First-principles data

Pb3FeNb2O9 (No. 164), fixed Ba3FeNb2O9 cell
functional: DFT-PBEsol
magnetic moment per atom: 0.27 Bohr magnetons per atom

FeCo5Al4 (No. 123), pressurized to 20 GPa
functional: mBEEF
cell volume per atom: 10.3 Å³/atom

Sc2BiSbSe6 (No. 8), shear strain of +3% between the [001] and [010] directions
functional: HSE06+D3
⟨dNN⟩: 2.694 angstrom
shortest Sc–neighbor distance in the first coordination shell: 2.619 angstrom
maximum distance from Sc to its first-shell neighbors: 2.866 angstrom

Gd2Pd6In (P-3m1), -1.5% uniaxial strain along [0001]
functional: PET-OMat-S (machine-learned potential)
cell volume per atom: 19.4 Å³/atom